Computed values

Task: estimate the rVV10 result for ordered Ga₂Se₀.₅Te₂.₅ [No. 166].
Answer: electronic DOS in a window of about ±0.2 eV centered on the Fermi energy 0.451 states/eV per atom